Crystal  Space group  Case  Method  Remark  Substitution energy [eV]
Al7PAs6  Cm  silicon substitutional on phosphorus, 1 out of 5  r2SCAN+D4  -  2.86
ZrTiTe3  P-1  Br substituting for Te (4-fold site), 1 in 18  AM05  doubtful: it includes the strain energy of another functional's geometry  -0.21
Sr3Pd7Si2  C2/m  Bi substituting for Si, 1 in 6  BEEF-vdW  doubtful: it includes the strain energy of another functional's geometry  1.84
Ag3Cu2  P4mm  platinum substitutional on copper (site 4 of 4), 1 out of 16  DFT (r2SCAN)  -  -0.73
Mg6Sn5Bi  C2/m  Zn substituting for Sn (site 3 of 3), 1 in 10  r2SCAN+SOC  -  0.12
PdSe2  Pa-3  germanium substitutional on palladium, 1 out of 8  DFT (r2SCAN)  -  1.08
hP12-WB2  -  iron substitutional on tungsten, 1 out of 16  r2SCAN+rVV10  -  1.02
SrInB2O6  R-3  lead substitutional on indium, 1 out of 4  optPBE-vdW  doubtful: it includes the strain energy of another functional's geometry  0.66
Sr2Rh4NiSb3  C222  silver substitutional on rhodium (site 2 of 3), 1 out of 12  DFT (r2SCAN)  -  1.18
Ca2Pd3AuGa4  C222  tin substitutional on gallium (site 2 of 3), 1 out of 12  PET-MAD-S 1.6 (machine-learned potential)  doubtful: it relaxed to a cell whose proportions differ from the given one's by over 8%  0.18
ordered GeSe0.25Te0.75  Cm  phosphorus substitutional on selenium, 1 out of 4  SevenNet-0 (machine-learned potential)  -  0.71
YAgAl  P31m  Pb substituting for Ag (next to 6 Al and 3 Y), 1 in 9  DFT (PBEsol)  -  0.82
CuSbS2  P-1  nickel substitutional on copper (2-fold site), 1 out of 8  r2SCAN+rVV10  -  0.03
SrMg6Ga2  P4/mmm  indium substitutional on magnesium (site 1 of 3), 1 out of 24  hybrid DFT (HSE06)  doubtful: it includes the strain energy of another functional's geometry  -0.50
La2Cu2O5  P42/m  zirconium substitutional on lanthanum, 1 out of 8  hybrid DFT (HSE06)  doubtful: the cells may differ in a second way, such as a distortion that only some of them made, so their differences needn't come from the stated change  -0.64
Sn2SiGe3  P1  bismuth substitutional on germanium (site 3 of 6), 1 out of 12  r2SCAN+rVV10+SOC  doubtful  1.14
Cu3AsS4  P-43m  boron substitutional on copper, 1 out of 12  DFT (r2SCAN)  -  0.15
La2RuCo3  P63/mmc  Ir substituting for Ru, 1 in 6  DFT (r2SCAN)  -  -1.00
Ta3GeN  Cmcm  bismuth substitutional on germanium, 1 out of 6  hybrid DFT (HSE06)  -  3.02
ZnMoO4  P2/c  antimony substitutional on molybdenum, 1 out of 4  SOGGA11  doubtful: it includes the strain energy of another functional's geometry  4.45
LiNbO3-type ZnSnO3  R3c  Ir substituting for Sn, 1 in 8  DFT (PBEsol)  -  3.82
Rb2LiCdF6  Fm-3m  potassium substitutional on lithium, 1 out of 4  DFT (PBEsol)  -  1.31
Hf2TiGeO8  Cmmm  silicon substitutional on germanium, 1 out of 4  DFT (PBEsol)  doubtful: two programs disagree under PBEsol  -2.40
D022 VAl3  I4/mmm  Ga substituting for V, 1 in 9  DFT (r2SCAN)  -  2.88
Ga2GeO5  Pnnm  Se substituting for O (site 2 of 4), 1 in 20  DFT (r2SCAN)  -  4.00
PbCO2Cl  C2/m  tellurium substitutional on chlorine, 1 out of 8  DFT (r2SCAN)  -  3.12
La2Rh4AgAs3  C222  platinum substitutional on rhodium (site 2 of 3), 1 out of 12  DFT (r2SCAN)  -  0.41
MgHf2Pd9  P4/mmm  lithium substitutional on palladium (site 2 of 4), 1 out of 18  r2SCAN+SOC  doubtful: it includes the strain energy of another functional's geometry  0.54
chalcopyrite CdGeP2  -  titanium substitutional on cadmium, 1 out of 8  TM  doubtful: it includes the strain energy of another functional's geometry  -0.14
Bi2Si3O9  P63/m  Mg substituting for Bi, 1 in 4  MACE-MPA-0+D3(BJ) (machine-learned potential)  -  -0.67
Sr2Ag5Al3  C222  cadmium substitutional on silver (site 4 of 4), 1 out of 15  DFT (LDA)  doubtful: it includes the strain energy of another functional's geometry  0.00
PtPdNi2Si2  P4mm  copper substitutional on nickel, 1 out of 8  rVV10  doubtful: it includes the strain energy of another functional's geometry  1.09